First-principles data

Crystal; System; Theory; Remark; Result
SiHMe3 adsorbed on bare rutile TiO2(110); coverage 0.87 per nm², intact; r²SCAN+rVV10; at best metastable, as a reacted form is lower in r2SCAN+rVV10; "q_ads (Bader, net) 0.08 e; VL shift upon adsorption -0.74 eV"
ZrCl4/Si(111):OH, with each top-layer Si bonded to a single OH; 0.87 intact molecules per nm²; r²SCAN+rVV10; "an idealized termination; at best metastable, as a reacted form is lower in r2SCAN+rVV10; some Bader basins are ill defined"; q_ads (Bader, net) -0.04 e
Rh(hfac)(CO)2 adsorbed on Rh(211) precovered with 5.6 O per nm²; 1.78 nm² cell, hfac: hexafluoroacetylacetonate; rev-vdW-DF2; -; "total net Bader charge summed over the adsorbate atoms -0.52 e; adsorbate-induced work function change 0.25 eV; highest harmonic vibrational frequency of the adsorbate 3162 1/cm"
CH2N adsorbed on RuAl(110) exposing both Al and Ru atoms; -; rev-vdW-DF2; -; "total net Bader charge summed over the adsorbate atoms -0.98 e; Δφ on adsorption at 1.01 nm² per adsorbate -0.17 eV; highest harmonic vibrational frequency of the adsorbate 3063 1/cm"
Co(tmeda)Cl2 adsorbed on Co/Si-terminated CoSi(100) precovered with 5.1 CH3 per nm²; 1.56 nm² cell, tmeda: tetramethylethylenediamine; rev-vdW-DF2; -; "total net Bader charge summed over the adsorbate atoms -0.55 e; adsorbate-induced work function change -0.10 eV; highest harmonic vibrational frequency of the adsorbate 3065 1/cm"
Al(C2H5)3 adsorbed on (110)-oriented, Al/Ir-terminated IrAl after prior adsorption of 3.9 C2H5 per nm²; supercell area of 1.02 nm²; rev-vdW-DF2; "an adsorbed state may be short-lived; it may split as it lands"; "total net Bader charge summed over the adsorbate atoms 0.07 e; adsorbate-induced work function change 0.30 eV; highest harmonic vibrational frequency of the adsorbate 2983 1/cm"
CHCHC/Ir(100) adsorption system; -; rev-vdW-DF2; -; "total net Bader charge summed over the adsorbate atoms -0.43 e; Δφ on adsorption at 1.19 nm² per adsorbate -0.45 eV; highest harmonic vibrational frequency of the adsorbate 3051 1/cm"
Zr(NEtMe)4 adsorbed on β-Si3N4(0001) with 6.0 OH and 6.0 NH per nm²; 0.67 intact molecules per nm²; r²SCAN+rVV10; "the surface is metastable, as it has a lower form; at best metastable, as a reacted form is lower in r2SCAN+rVV10"; "q_ads (Bader, net) 0.09 e; VL shift upon adsorption -0.72 eV"
CH3C(C)NC(CH2)NC(CH2)CH2 adsorbed on Al/Cu-terminated η2-CuAl(001) (axes b < c < a); -; rev-vdW-DF2; -; "total net Bader charge summed over the adsorbate atoms -3.49 e; Δφ on adsorption at 1.48 nm² per adsorbate -0.35 eV; highest harmonic vibrational frequency of the adsorbate 3117 1/cm"
Si2Cl6/GaAs(110), clean surface; 0.74 intact molecules per nm²; r²SCAN+rVV10; at best metastable, as a reacted form is lower in r2SCAN+rVV10; "q_ads (Bader, net) -0.07 e; VL shift upon adsorption -0.18 eV"
Ni(cyclo[CCHCHCHCH])(CH2CHCH2) adsorbed on Al-terminated NiAl(100); -; rev-vdW-DF2; an adsorbate's ring lies on the surface, and has nearly left its metal; "total net Bader charge summed over the adsorbate atoms -3.08 e; Δφ on adsorption at 1.0 nm² per adsorbate -0.53 eV; highest harmonic vibrational frequency of the adsorbate 3086 1/cm"
O2 on fluorinated cubic bixbyite Y2O3(111) at 9.3 F nm⁻²; 0.52 intact molecules per nm²; r²SCAN+rVV10; one of several forms of this termination; "q_ads (Bader, net) 0.00 e; VL shift upon adsorption -0.10 eV; size of the Hirshfeld-partitioned spin moment on the adsorbed species 1.97 μ_B"
HfF2 adsorbed on HfN(100) exposing both Hf and N atoms; -; rev-vdW-DF2; -; "total net Bader charge summed over the adsorbate atoms -0.36 e; Δφ on adsorption at 1.03 nm² per adsorbate 0.14 eV; highest harmonic vibrational frequency of the adsorbate 457 1/cm"
H adsorbed on the Al/Co-terminated (110) surface of CoAl with 14.3 preadsorbed O atoms per nm²; supercell area of 0.91 nm²; rev-vdW-DF2; "the surface itself rearranges; the program warned about an electronic state; the layer rearranges into a lower form than its reference; the layer has a lower arrangement that the search missed; may include a further rebuilding of the surface; the layer is metastable"; "total net Bader charge summed over the adsorbate atoms -0.30 e; adsorbate-induced work function change 0.05 eV; highest harmonic vibrational frequency of the adsorbate 1418 1/cm"
CH3CHOH adsorbed on the Mo(110) surface precovered with 2.9 × 10^14 (CH3)3CN/cm²; supercell area of 1.75 nm²; rev-vdW-DF2; -; "total net Bader charge summed over the adsorbate atoms -0.55 e; adsorbate-induced work function change -0.19 eV; highest harmonic vibrational frequency of the adsorbate 3504 1/cm"
NH2NH adsorbed on Ru(0001) precovered with 2.0 CH2CHCHCH2 per nm²; 1.02 nm² cell; rev-vdW-DF2; -; "total net Bader charge summed over the adsorbate atoms -0.31 e; adsorbate-induced work function change -0.52 eV; highest harmonic vibrational frequency of the adsorbate 3366 1/cm"
SiCl adsorbed on Ni-terminated δ-Ni2Si(100) (axes b < a < c) precovered with 9.6 SiCl per nm²; 1.05 nm² cell; rev-vdW-DF2; "the surface itself rearranges; the layer rearranges into a higher form than its reference, and a lower one may exist; an adsorbed state may be short-lived"; "total net Bader charge summed over the adsorbate atoms 0.41 e; adsorbate-induced work function change -0.19 eV; highest harmonic vibrational frequency of the adsorbate 535 1/cm"
Al(CH3)2Cl/Al-terminated Al3Ti(110) with an Cl precoverage of 10.0 nm⁻²; supercell area of 1.4 nm²; rev-vdW-DF2; "the surface itself rearranges; the layer rearranges into a lower form than its reference; an adsorbed state may be short-lived; may include a further rebuilding of the surface"; "total net Bader charge summed over the adsorbate atoms -0.80 e; adsorbate-induced work function change -0.02 eV; highest harmonic vibrational frequency of the adsorbate 3062 1/cm"
SiCl4/Si-terminated Mo3Si(110) with an I precoverage of 5.9 nm⁻²; supercell area of 1.35 nm²; rev-vdW-DF2; -; "total net Bader charge summed over the adsorbate atoms -0.02 e; adsorbate-induced work function change -0.04 eV; highest harmonic vibrational frequency of the adsorbate 594 1/cm"
atomic I adsorbed on Si-terminated MnP-type RhSi(011) (axes b < a < c) precovered with 4.4 CH2CHCH2 per nm²; 1.58 nm² cell; rev-vdW-DF2; -; "total net Bader charge summed over the adsorbate atoms -0.16 e; adsorbate-induced work function change -0.09 eV; highest harmonic vibrational frequency of the adsorbate 129 1/cm"
SiH3/Si-terminated NbSi2(10-12) with an I precoverage of 5.2 nm⁻²; supercell area of 1.53 nm²; rev-vdW-DF2; "the layer rearranges into a higher form than its reference, and a lower one may exist; an adsorbed state may be short-lived"; "total net Bader charge summed over the adsorbate atoms -0.14 e; adsorbate-induced work function change 0.13 eV; highest harmonic vibrational frequency of the adsorbate 2182 1/cm"
SiCl4 adsorbed on Si-terminated CoSi2(111) precovered with 3.4 acac per nm²; 1.49 nm² cell, acac: acetylacetonate; rev-vdW-DF2; "the surface itself rearranges; the layer rearranges into a lower form than its reference; the layer has a lower arrangement that the search missed"; "total net Bader charge summed over the adsorbate atoms -0.02 e; adsorbate-induced work function change 0.08 eV; highest harmonic vibrational frequency of the adsorbate 587 1/cm"
SiMe3(NMe2) adsorbed on fluorinated α-Al2O3(1-102), with 8.2 terminal F and 8.2 bridging F per nm²; 0.82 intact molecules per nm²; r²SCAN+rVV10; "the surface is metastable, as it has a lower form; a bond of the surface opens"; "q_ads (Bader, net) 0.12 e; VL shift upon adsorption -3.65 eV"
SiH2Cl2 on fluorinated cubic bixbyite In2O3(111) at 10.1 F nm⁻²; 0.56 intact molecules per nm²; r²SCAN+rVV10; "one of several forms of this termination; at best metastable, as a reacted form is lower in r2SCAN+rVV10"; "q_ads (Bader, net) 0.14 e; VL shift upon adsorption 0.13 eV"
Ta(NH3)Cp adsorbed on N-terminated ε-TaN(10-11); -; rev-vdW-DF2; -; "total net Bader charge summed over the adsorbate atoms -0.15 e; Δφ on adsorption at 1.12 nm² per adsorbate -1.01 eV; highest harmonic vibrational frequency of the adsorbate 3418 1/cm"
CH4/GaN(10-10) with Ga–F capping on every top Ga and N–H capping on every top N; 1.01 intact molecules per nm²; r²SCAN+rVV10; -; "q_ads (Bader, net) 0.02 e; VL shift upon adsorption -0.16 eV"
SiCl4 adsorbed on Si-terminated IrSi(011) (axes b < a < c) precovered with 10.2 P per nm²; supercell area of 1.57 nm²; rev-vdW-DF2; -; "total net Bader charge summed over the adsorbate atoms -0.03 e; adsorbate-induced work function change -0.09 eV; highest harmonic vibrational frequency of the adsorbate 591 1/cm"
SiH2I adsorbed on Ru/Si-terminated CsCl-type RuSi(110) precovered with 2.1 tmm per nm²; 0.97 nm² cell, tmm: trimethylenemethane; rev-vdW-DF2; -; "total net Bader charge summed over the adsorbate atoms 0.02 e; adsorbate-induced work function change 0.01 eV; highest harmonic vibrational frequency of the adsorbate 2072 1/cm"
SiH4* on Si-terminated tetragonal WSi2(112) with O* preadsorbed at 14.5 nm⁻²; supercell area of 1.24 nm²; rev-vdW-DF2; "the surface itself rearranges; the layer has a lower arrangement that the search missed; may include a further rebuilding of the surface"; "total net Bader charge summed over the adsorbate atoms 0.07 e; adsorbate-induced work function change -0.54 eV; highest harmonic vibrational frequency of the adsorbate 2232 1/cm"
SiH2CH3 adsorbed on Si-terminated tetragonal MoSi2(112) precovered with 8.1 Cl per nm²; 1.24 nm² cell; rev-vdW-DF2; "the surface itself rearranges; the layer rearranges into a higher form than its reference, and a lower one may exist; an adsorbed state may be short-lived; the layer has a lower arrangement that the search missed; may include a further rebuilding of the surface"; "total net Bader charge summed over the adsorbate atoms 0.21 e; adsorbate-induced work function change -0.33 eV; highest harmonic vibrational frequency of the adsorbate 3056 1/cm"
CH3CH2C adsorbed on Al-terminated D023-ZrAl3(110); -; rev-vdW-DF2; -; "total net Bader charge summed over the adsorbate atoms -1.81 e; Δφ on adsorption at 1.47 nm² per adsorbate -0.04 eV; highest harmonic vibrational frequency of the adsorbate 2997 1/cm"
Mo(CO)6 adsorbed on the hydroxylated monoclinic HfO2 (001) surface (7.6 bridging OH/nm²); 0.95 intact molecules per nm²; r²SCAN+rVV10; -; "q_ads (Bader, net) -0.03 e; VL shift upon adsorption -0.16 eV"